Calculated properties

- MnFeSe2I (space group C2/m): r2SCAN+rVV10 largest site-resolved magnetic moment 4.20 μB, magnetic polarization J 0.00 T, energy by which FM order is favored over the best competing order -199 meV per magnetic atom
- TiMo2Si (space group P42/mmc), (102) surface: r2SCAN electron work function 4.31 eV
- CsMgH$_{3}$ (space group R$\bar{3}$m, #166): r2SCAN volume 16.6 Å3/atom
- Ca$_{2}$FeNbO$_{6}$ (space group P2$_{1}$/c, #14): r2SCAN magnetic moment per atom 0.00 Bohr magnetons per atom
- RuWO$_{5}$ (space group C2, #5): r2SCAN+rVV10 crystallographic density D$_{x}$ 7.75 g/cc, decomposition energy (negative if stable) 47 meV atom⁻¹, atomisation energy per atom 6.01 eV/atom, density of states at the Fermi energy 0.14 per eV per atom
- CuMnTeO$_{4}$F$_{2}$ (space group Pna2$_{1}$, #33): r2SCAN+U ΔH$_{f}$ -1.61 eV/atom
- Ti2V3P5 (space group Cmcm): r2SCAN+rVV10 magnetic moment per atom 0.00 Bohr magnetons per atom
- ordered Na$_{0.25}$Li$_{0.75}$GaTe$_{2}$ (space group P$\bar{4}$, #81): HSE06 computed SOC-corrected band gap 2.20 eV, crystallographic density D$_{x}$ 4.45 g/cc, decomposition energy (negative if stable) 13 meV atom⁻¹
- Na$_{2}$BeO$_{2}$ (space group I$\bar{4}$2d, #122): r2SCAN bulk modulus K 101 GPa
- CrNbO$_{5}$ (space group P$\bar{1}$, #2): r2SCAN+U+rVV10 magnetic moment per atom 0.00 Bohr magnetons per atom
- Sc2MoN (space group P4/nmm): PET-MAD, harmonic, on a structure that the potential relaxed and DFT didn't minimum optical mode frequency at Γ from a machine-learning force field (MLFF, imaginary modes negative) 10 cm^-1, MLIP highest zone-center phonon frequency without the non-analytical correction 626 cm^-1, lowest phonon frequency at cell-doubling wavevectors from a machine-learning potential (negative if imaginary) 5 cm^-1, MLIP minimum phonon frequency ω$_{min}$ (negative if imaginary, otherwise 0) 0 cm^-1, highest phonon frequency from a machine-learned interatomic potential 641 cm^-1, mean phonon frequency ⟨ω⟩ (MLIP) 282 cm^-1
- Mg3RhO6 (space group Ia-3): r2SCAN largest site-resolved magnetic moment 1.17 μB, magnetic polarization J 0.00 T, energy by which FM order is favored over the best competing order -22 meV per magnetic atom